Computed values

Compound	System	Method	Remark	Shift of the vacuum level by the adsorbate (relative to the adsorbate-free surface) [eV]
hydroxylated m-ZrO2(-111) at a bridging OH coverage of 4.5 nm⁻²	adsorbed product of the step O-H* + SiH2Cl2 → O-SiH2Cl* + HCl, surface coverage 0.75 nm⁻²	r2SCAN on r2SCAN+rVV10 geometries	the product may have lower forms	0.54
clean m-HfO2(001)	intact adsorbed HNMe2, surface coverage 0.95 nm⁻²	r2SCAN on r2SCAN+rVV10 geometries	the surface is metastable, as it has a lower form	-0.99